DFT results

C-type AlP3O9 (Cc) by HSE06 -> calculated min. direct gap 8.01 eV
V2P3O10 (P21/m) by r2SCAN+U -> calculated min. direct gap 0.92 eV